* Al5PSb4 (space group R3m), (11-20) surface, 8.5 Å film: DFT (LDA) calculated lowest direct bandgap 1.152 eV